DFT results

| compound | symmetry | case | measured | method | remark | result |
|---|---|---|---|---|---|---|
| Hf1 N4 Ti1 Zr2 | #12 | (010) face, 7.9 Å thick | - | PBEsol | - | E_surf 2.92 J/m^2 |
| As1 Ca2 N1 Zn1 | #11 | (010) face, 7.6 Å thick | - | r2SCAN | - | E_surf 1.06 J/m^2 |
| Mn2ZrSe4 | P-1 | - | - | r2SCAN | - | DOS within ~0.4 eV of EF 0.204 states/eV per atom; spin polarisation near the Fermi level 43.45 %; largest atomic spin magnetic moment 4.373 μ_B |
| Al1 Ga4 P2 Sb3 | #160 | Cd(Ga) defect (site 3 of 4), substitution level 1/16 | - | HSE06 | - | calculated width of the largest electronic gap close to EF 0.406 eV; calculated energy of the lowest unoccupied state relative to the highest occupied state 0.000 eV |
| Ga1 Pd2 Sr2 | #71 | - | - | r2SCAN+rVV10 | doubtful: it includes the strain energy of another functional's geometry | formation enthalpy -0.68 eV per atom |
| Cd1 Pb3 S1 Se3 | - | Pb(Cd)^{0} defect in a sheet, simulation box of 32 atoms | - | HSE06 | doubtful | ionisation energy 4.88 eV |
| Pd1 Rh7 | #225 | Au(Pd) defect, substitution level 1/4 | - | r2SCAN | - | DOS within ~0.4 eV of EF 1.495 states/eV per atom |
| C5 Si4 W1 | #160 | - | - | HSEsol | - | DOS within ~0.4 eV of EF 0.186 states/eV per atom |
| Ce1 Li3 Sb2 | #164 | (10-10) face, 3.9 Å thick | - | PBEsol+SOC | - | work function 3.23 eV |
| HfTiIr2Ni4Ge4 | I4mm | - | - | PBEsol | - | DOS within ~0.4 eV of EF 0.846 states/eV per atom; highest zone-center phonon frequency of the computed cell 314.1 1/cm |
| K2 P1 Rb1 | #225 | (110) face, 14.0 Å thick | - | LDA | doubtful: it includes the strain energy of another functional's geometry | E_surf 0.36 J/m^2 |
| La2Pt3GaSi4 | C222 | Sr substituting for La, 1 in 6 | - | r2SCAN+D3(BJ)-ATM | doubtful: it includes the strain energy of another functional's geometry | ΔE_sub 1.15 eV |
| Ca1 La1 Mg2 | #225 | Mg(Ca)^{0} defect, simulation box of 32 atoms | - | MS0 | - | DOS within ~0.4 eV of EF 0.782 states/eV per atom |
| Mg4 O3 Se1 | #221 | - | - | r2SCAN | - | orientationally averaged effective hole mass (harmonic average) 0.686 m₀; median optical transition energy 8.988 eV |
| Au2 In1 Sn3 | #187 | Sb(Sn) defect (site 4 of 4), substitution level 1/18 | - | rMS-RPBEl | - | DOS within ~0.4 eV of EF 0.431 states/eV per atom |
| Ba1 In2 Pt1 Rh1 | #129 | - | - | r2SCAN+SOC | - | DOS within ~0.2 eV of EF 0.447 states/eV per atom |
| Pt5 Se8 Te2 | #156 | V(Se)^{0} defect (site 8 of 8), simulation box of 45 atoms | - | HSE06+D3(BJ) | - | DOS within ~0.4 eV of EF 0.207 states/eV per atom |
| Cu1 Ge1 Zr1 | #62 | - | - | HISS | - | calculated band-gap energy 0.00 eV |
| Cl6 Na1 Tl2 Y1 | #148 | - | - | HSE06 | - | volume 30.3 Å^3/atom |
| As3 Ba4 Sb1 Y4 | #38 | - | - | MACE-MPA-0 (machine-learned potential) | - | G_VRH 16.72 GPa; Hill-averaged Young's modulus 41.11 GPa; highest zone-center phonon frequency of the computed cell 145.3 1/cm; mixing enthalpy with respect to I4/mmm BaYAs and I4/mmm BaYSb 4.733 meV/atom; Poisson's ratio νH in the Hill approximation 0.230; longitudinal acoustic velocity (polycrystalline average) 3.022 km s⁻¹ |
| Ag2 Br2 Cl3 Cs3 | #139 | (100) face, 5.1 Å thick | - | HISS | doubtful: it includes the strain energy of another functional's geometry | E_surf 0.11 J/m^2 |
| Ca1 Hf1 O3 | #148 | (10-11) face, 9.1 Å thick | - | r2SCAN | - | electron affinity 1.20 eV |
| In1 K2 O4 Tl1 | #10 | Ga(In) defect, substitution level 1/4 | - | r2SCAN | - | ΔE_sub 0.10 eV |
| monoclinic HfO2 | #14 | (100) face, 5.0 Å thick | bulk HfO2 (monoclinic, P21/c): band gap = 6.0 eV (approximate) | mBEEF | - | calculated band-gap energy 4.14 eV |
| Au1 Ta1 | #123 | - | - | LDA | - | DOS within ~0.2 eV of EF 0.724 states/eV per atom; avg. Fermi velocity vF 5.958 10⁵ m/s |
| Ca2 P1 Sb2 Sc2 | #139 | (100) face, 12.1 Å thick | - | HSE06 | - | work function 3.19 eV |
| Li2RaGeTe4 | I-42m | - | - | r2SCAN | - | average electron effective mass 0.34 m₀ |
| As2 Mg1 | - | (001) film, around 8 angstroms thick, outermost arsenic swapped out for bismuth | - | r2SCAN | - | ionisation energy 4.39 eV |
| Rh3 W1 | #139 | (100) face, 5.7 Å thick | - | SOGGA | - | work function 4.84 eV |
| Cr1 Hf1 P1 | #189 | - | - | MACE-MPA-0 (machine-learned potential) | - | volume 14.3 Å^3/atom |
| Ba3 Ge2 Mg1 | #72 | (010) face, 15.3 Å thick | - | PBEsol | - | E_surf 0.43 J/m^2 |
| WMn2 | P63/mmc | Mo substituting for Mn (site 1 of 2), 1 in 24 | - | BLYP | - | DOS within ~0.4 eV of EF 1.287 states/eV per atom |